Calculations on tetragonal ZrSnO₄ [I4₁/amd, no. 141] with LDA (VWN) yield a calculated smallest direct gap of 2.713 eV.
Calculations on MgLa2ZrO6 [R-3] (on the lattice of MgLa2TiO6) with DFT (PBEsol) yield a calculated smallest direct gap of 4.434 eV.
Experiment gives BaO (Fm-3m) a smallest direct gap of 3.98 eV (NaCl type, single crystal, 2 K, direct gap at X point). With GW (G₀W₀@LDA), we obtain for rock-salt BaO a calculated smallest direct gap of 3.382 eV.
Calculations on triclinic AuSH [P1̄, no. 2] with HISS yield a calculated smallest direct gap of 2.420 eV.